{"formula": "HfTaGa", "sg": "P4/nmm", "xc": "HSE06", "DOS near E_F (about ±0.2 eV) [states/eV per atom]": 0.544}
{"formula": "BaInGa3", "sg": "I-4m2", "xc": "vdW-DF2", "DOS near E_F (about ±0.2 eV) [states/eV per atom]": 0.375}